clean monoclinic ZrO2(-111) surface, surface Zr atom (bonded to 6 O and H; 1.4 Å below the adsorbate-free surface's top heavy atom) beside intact adsorbed SiHMe3, surface coverage 0.75 nm⁻²; HSE06 ΔSCF on r2SCAN+rVV10 geometries (remark: its lab check passed, but had no case like this; at best metastable, as a reacted form is lower; less sure for a transition metal in a compound); Zr 3d5/2 chemical shift referenced to the substrate's own Zr 3d5/2 line: 0.00 eV